First-principles data

Mg<sub>2</sub>Cd<sub>2</sub>ZnSe<sub>5</sub> in No. 44
functional: SevenNet-0 (machine-learned potential)
volume: 27.4 Å³ per atom

chalcopyrite AgFeSe<sub>2</sub>
functional: DFT-r2SCAN
volume: 24.0 Å³ per atom

Sn<sub>6</sub>Si<sub>3</sub>Ge in No. 160, at 6 GPa
functional: r²SCAN+SOC
volume: 26.6 Å³ per atom

Cs<sub>4</sub>AgI<sub>3</sub> in No. 65, at 4 GPa
functional: AM05
volume: 43.4 Å³ per atom

TaNbRu4Ni2 in I4/mmm
functional: mBEEF
volume: 13.4 Å³ per atom

CoRhSi<sub>4</sub> in No. 123
functional: PET-OMAD-S (machine-learned potential)
volume: 13.6 Å³ per atom

antiperovskite Rb<sub>3</sub>OBr
functional: WC
volume: 32.5 Å³ per atom

Ba2PtSe in P4/mmm
functional: DFT-PBEsol
volume: 33.4 Å³ per atom